{"compound": "the gas-phase dissociation AlH2(NEtMe2)⁺ → AlH2⁺ + NEtMe2", "method": "ωB97M-V//ωB97X-D3(BJ)", "remark": "not checked against measurements", "dissociation energy at 0 K [eV]": 3.20}
{"compound": "the gas-phase dissociation CHCl=CHCl⁺ → CHClCCl + H⁺", "system": "parent molecule: (Z)-1,2-dichloroethylene", "method": "ωB97M-V//ωB97X-D3(BJ)", "remark": "not checked against measurements; the ion is twisted about the double bond", "dissociation energy at 0 K [eV]": 8.75}
{"compound": "gas-phase dissociation HfCl3(Me-amd)⁺ → HfCl3 + Me-amd⁺ (rearranged)", "system": "Me-amd: N,N'-dimethylacetamidinato", "method": "ωB97M-V//ωB97X-D3(BJ)", "remark": "not checked against measurements", "dissociation energy at 0 K [eV]": 5.09}
{"compound": "gas-phase dissociation SnCl4(OMe2)⁻ (in loosely held pieces) → SnCl4⁻ + Me2O", "method": "ωB97M-V//ωB97X-D3(BJ)", "remark": "not checked against measurements", "dissociation energy at 0 K [eV]": 0.25}
{"compound": "the gas-phase dissociation AlBr3(NCMe)⁻ → AlBr2(NCMe) + Br⁻", "system": "NCMe: acetonitrile", "method": "ωB97M-V//ωB97X-D3(BJ)", "remark": "not checked against measurements", "dissociation energy at 0 K [eV]": 2.65}
{"compound": "gas-phase dissociation Al(iPr)Cl⁻ → AlCl⁻ + iPr", "method": "ωB97M-V//ωB97X-D3(BJ)", "remark": "not checked against measurements", "dissociation energy at 0 K [eV]": 2.53}
{"compound": "reaction BCl₂Br⁺(g) → BClBr(g) + Cl⁺(g)", "method": "ωB97M-V//ωB97X-D3(BJ)", "remark": "not checked against measurements", "dissociation energy at 0 K [eV]": 7.34}
{"compound": "the gas-phase dissociation AsH⁻ → As⁻ + H", "method": "ωB97M-V//ωB97X-D3(BJ)", "remark": "not checked against measurements", "dissociation energy at 0 K [eV]": 3.03}